First-principles data

monoclinic Ag₂ZnSnTe₃S (Cm), n-type carriers by HSE06 with spin–orbit coupling -> 900 K Seebeck coefficient when doped to 1e+18 carriers per cubic centimeter -169 uV/K, 900 K Seebeck coefficient when doped to 1e+19 carriers per cubic centimeter -261 uV/K, 900 K Seebeck coefficient when doped to 1e+20 carriers per cubic centimeter -155 uV/K
cubic Na₁₀SrSn₁₂ (I-43m) by r²SCAN (remark: signs depend on the cell's orientation) -> piezoelectric coefficient e14 -0.16 C/m²
monoclinic NaInSi₂O₆ (C2/c) by r²SCAN (remark: without LO-TO splitting) -> top zone-centre optical mode 1045 cm-1
cubic double perovskite Sr₂AlNbO₆, n-type carriers by HSE06 with spin–orbit coupling -> 900 K Seebeck coefficient when doped to 1e+18 carriers per cubic centimeter -786 uV/K, 900 K Seebeck coefficient when doped to 1e+19 carriers per cubic centimeter -588 uV/K, 900 K Seebeck coefficient when doped to 1e+20 carriers per cubic centimeter -391 uV/K, 900 K Seebeck coefficient when doped to 1e+21 carriers per cubic centimeter -203 uV/K